Computed values

compound	symmetry	case	functional	remark	result
F⁻-induced B–O bond scission in the B2O3 model cluster B(OH)2-OB(OH)2 in water	-	microsolvated by 3 extra waters, 1 mol/L etchant, associative route	r²SCAN-D4/SMD//B3LYP-D4	this method missed its lab check	Gibbs energy barrier at 25 °C (largest rise from the reactants or any minimum reached first) 59.4 kJ/mol; log10 of the Eyring rate per bond in s⁻¹ (25 °C, 1 mol/L of etchant) 2.4
dissociation of adsorbed SiH2CH3 into adsorbed SiHCH3 and H on Cu(111)	-	-	harmonic transition-state theory on optB88-vdW//rev-vdW-DF2	the same calculation in rev-vdW-DF2 missed its lab check on barriers	log10 of the forward rate constant in s⁻¹ (200 °C) 9.7; log10 of the forward rate constant in s⁻¹ (300 °C) 10.3; log10 of the forward rate constant in s⁻¹ (400 °C) 10.7; log10 of the backward rate constant in s⁻¹ (300 °C, per site at unit coverages) 11.0
low-density amorphous structure of InGaZnO4 at 4.75 grams per cubic centimetre	-	random O atom, no defects introduced	LAK with a full core hole on r²SCAN geometries	such values missed their lab check; a learned potential made the glass	scatter (1σ) of the centroid of the O K-edge absorption (over 32 sites) 0.18 eV; centroid of the O K-edge absorption (over 528 to 548 eV, with 1 eV broadening, calibrated to ZnO's measured peak, mean over the 4 sites where it's bonded to 2 Ga and 1 Zn) 538.49 eV; centroid of the O K-edge absorption (over 528 to 548 eV, with 1 eV broadening, calibrated to ZnO's measured peak, mean over the 5 sites where it's bonded to 2 In and 1 Ga) 538.48 eV; centroid of the O K-edge absorption (over 528 to 548 eV, with 1 eV broadening, calibrated to ZnO's measured peak, mean over the 4 sites where it's bonded to 1 In and 2 Ga) 538.52 eV; centroid of the O K-edge absorption (over 528 to 548 eV, with 1 eV broadening, calibrated to ZnO's measured peak, mean over the 8 sites where it's bonded to 1 In, 1 Ga and 1 Zn) 538.54 eV; centroid of the O K-edge absorption (over 528 to 548 eV, with 1 eV broadening, calibrated to ZnO's measured peak, mean over the 3 sites where it's bonded to 1 In and 2 Zn) 538.40 eV
CO/IrSi(011), Si-terminated, axes b < a < c	-	-	detailed balance with unit sticking on r²SCAN+rVV10//rev-vdW-DF2	the same calculation in rev-vdW-DF2 missed its lab check on binding energies	log10 of the desorption rate constant in s⁻¹ (200 °C) -0.3; log10 of the desorption rate constant in s⁻¹ (300 °C) 2.5; log10 of the desorption rate constant in s⁻¹ (400 °C) 4.5
H-passivated Si(100)-2×1 surface made up of H–Si–Si–H dimers	-	band of the rock of CH2 bonded to C and N (mixed with the rock of CH3 bonded to C; one mode per cell) at the reacting site after the step Si-H* + Hf(NEtMe)4 → Si-NEtMe* + HfH(NEtMe)3, lateral cell size 1.2 nm²	rev-vdW-DF2	the product may have lower forms	harmonic wavenumber 776 cm-1
the first intermediate in the aqueous cleavage of the Ge-Ge bond of Ge(GeH3)3-GeH3 (a cluster model of germanium) by water	-	3 further explicit waters, in pure water, direct path with no adduct; at this point: with the bond broken and a new group on the center	B3LYP-D4/C-PCM	-	Ge-Ge distance (bond to the leaving group) 4.177 Å; Ge-O distance (new bond) 1.871 Å; angle between the new bond and the bond to the leaving group 50 degrees
wurtzite-type GaN with magnesium substituted on 4.17% and germanium on 4.17% of the cation sites	-	stress-free, Ga44Mg2Ge2N48 SQS supercell, one configuration, monodomain	DFT-LDA	not checked against measurements	piezoelectric constant e33 0.84 C/m²; piezoelectric constant e31 -0.47 C/m²; piezoelectric constant e15 -0.33 C/m²; piezoelectric constant e31,f of a clamped film -0.68 C/m²
gas-phase reaction HfCpCl3 + cyclo[OSiH2OSiH2] → Hf(OSiH2OSiH2(cyclo[CHCHCHCHCH]))Cl3	-	second reactant: a molecular model of a siloxane ring of two Si; surface modeled: silica	PBE0-D3(BJ)//ωB97X-D3(BJ)	not checked against measurements	reaction enthalpy at 298 K -50.2 kJ/mol
O vacancy with one H inside, in amorphous InZnO (cation ratio In:Zn = 1:2)	-	-	HSE	a learned potential made the glass; not checked against measurements; in r2SCAN it would probably ionise first at some sites	standard deviation over sites of the lowest single-hop barrier (charge +1, from H on metal to a hydroxyl) 0.47 eV; standard deviation over sites of the lowest single-hop barrier (charge +1, H moves among the metals) 0.70 eV
wurtzite AlN with B on 16.7% of the cation sites	-	stress-free, one quasi-random Al40B8N48 cell, uniform polarization reversal through the layered hexagonal structure	HSE06 on r²SCAN+rVV10 geometries	-	theoretical band gap (at the transition state) 4.39 eV
clean (100)-oriented TiN surface	-	tricarbonyl(2,3-dimethylbutadiene)ruthenium adsorbed on a full inhibitor layer of butanal (bound by butanal → C4H7O* + ½ H2; 5.6 per nm²), A = 1.78 nm², P = 10 Pa	transition-state theory on optB88-vdW//r²SCAN+rVV10	not checked against measurements; with estimated vibrations	log10 of the equilibrium fractional coverage by the intact molecule, ignoring reactions (250 °C) -7.0
(101)-oriented α-cristobalite SiO2 with surface concentrations of 2.4 × 10¹⁴ OSi(CH3)3/cm² and 2.4 × 10¹⁴ OH/cm²	-	surface Si atom (bonded to O and 2 C, and to O of the adsorbate; 1.5 Å below the adsorbate-free surface's top heavy atom) beside reacted atomic O (turned into CH3O (with CH3 from the slab, on Si)), adsorption density 0.61 nm⁻²	r²SCAN on r²SCAN+rVV10 geometries	one of several forms of this termination; other products may be lower	Bader charge of Si (ground state) 3.01 e; Bader charge of Si (with the core hole, counting its charge) 2.61 e
amorphous In-Sn oxide (In:Sn = 5:1)	-	-	HISS	a learned potential made the glass; not checked against measurements; larger cells give narrower gaps	theoretical gap with tail states 2.85 eV
Si-terminated HfSi(210) slab with NH3 adsorbed (bulk axes b < c < a)	-	-	optB88-vdW//rev-vdW-DF2	the same calculation in rev-vdW-DF2 missed its lab check	adsorption energy (negative if bound) -1.32 eV
gas-phase ion-pair formation e⁻ + SnH2Et2 → SnH2Et⁻ + C2H5⁺ + e⁻	-	-	CCSD(T)//ωB97X-D3(BJ)	not checked against measurements	thermochemical threshold energy at 0 K 9.09 eV
β-trisilicon tetranitride	-	phosphorus substituting for silicon (P_{Si}), in the q = +1 charge state	r²SCAN	-	distance from P to N (the 4 nearest N) 1.66 Å; stretching force constant between P and N (the 4 nearest N) 17.5 eV/Å²
isolated neutral Ar–Bi atom pair	-	spin-polarized (unrestricted), lowest state found	scalar-relativistic PBE0	unlike r2SCAN's	net number of unpaired spins (0.5 Å apart) 1
gold (Au)	Fm-3m	slip of u = 0.5b, with b = 1/6[11-2], on the (111) plane, in a short simulation cell	RPBE on r²SCAN geometries	not checked against measurements	generalized stacking fault energy 62.4 mJ/m²
amorphous Al2O3 with 7.2 OH/nm²	-	reaction [C4H9O3P]H* + MoOCl4 → [C4H9O3P]MoOCl3* + HCl at a full inhibitor layer of butylphosphonic acid (bound by BuPO3H2 + OH* → PC4H10O3* + H2O; 5.4 per nm²), A = 1.11 nm², P = 10 Pa	transition-state theory on r²SCAN+rVV10	not checked against measurements; a chelated product may be lower; from a constrained structure, not a true saddle; one patch of a glass that a learned potential made; other bonds change too; the reference layer relaxed to a lower form; the slab has a lower form; the true top may be higher; with estimated vibrations	log10 of the net rate per site in s⁻¹, ignoring competing reactions (250 °C) -8.5; log10 of the net rate per site in s⁻¹, ignoring competing reactions (400 °C) -6.7; log10 of the net rate per site in s⁻¹, ignoring competing reactions (550 °C) -5.6
atomic H on the Ru/Si-terminated CsCl-type RuSi(110) surface	-	1.4 H atoms/nm², most stable site	RPBE on rescaled rev-vdW-DF2 geometries	the same calculation in rev-vdW-DF2 missed its lab check on pure metals	adsorption energy (H taken from gaseous ½ H2, negative if exothermic) -0.10 eV
gas-phase DEA reaction ZrOI + e⁻ → ZrI + O⁻	-	-	r²SCAN-D4//ωB97X-D3(BJ)	not checked against measurements; a ground state's spin is unsure	thermochemical threshold energy at 0 K 6.33 eV
Ti2Cd	I4/mmm	structure optimized with r2SCAN	r²SCAN + Boltzmann transport with a constant mean free path	this method missed its lab check; a component's sign depends on the scattering that is assumed	ordinary weak-field Hall coefficient at 295 K (negative if electron-like) (field along a) 8.01 ×10⁻¹⁰ m³/C; ordinary weak-field Hall coefficient at 295 K (negative if electron-like) (field along c) -6.84 ×10⁻¹⁰ m³/C; ordinary weak-field Hall coefficient at 295 K (negative if electron-like) (averaged over directions) 3.06 ×10⁻¹⁰ m³/C
amorphous Al2SiO5	-	reaction Si-O + NH3 → Si-NH2 + H-O of one molecule with one Si-O bond, at one 1.6 Å bond picked for a low product, with the attacked Si bonded to 4 O, and the leaving O to 1 Si and 1 Al at an angle of 156° to the bond	PBE0-D3(BJ) on r²SCAN+rVV10 geometries	the same calculation in r2SCAN+rVV10 missed its lab check on reaction energies; a learned potential made the glass; other bonds change too; the search is unsure in glasses with a metal	reaction energy (from the free gas and the empty glass, negative if favourable) -0.53 eV
amorphous In2O3	-	In atom (neighbours O at 2.08, 2.13, 2.17 and 2.24 Å; H at 1.89 Å; nearest metal In at 3.17 Å; 1.88 Å from the defect) at an O vacancy holding one H (charge +1; as H on metal; the missing O was bonded to 3 In; nearest metals In at 1.9 Å, In at 2.0 Å, In at 2.9 Å, In at 3.6 Å and In at 3.7 Å)	r²SCAN ΔSCF	not checked against measurements; a learned potential made the glass; without the cell's charged background, about 0.2 eV higher per unit of positive charge	core-level In 3d binding-energy shift (relative to its element's mean in the defect-free film) 0.53 eV